First-principles data

crystal  space group  system  functional  mean distance from Ba to its 12 nearest neighbours [Å]  mean distance from Ca to its 12 nearest neighbours [Å]
BaCaZrPbO₆  C2/m, monoclinic  (2,2) superlattice  DFT-HSE06  2.980  2.912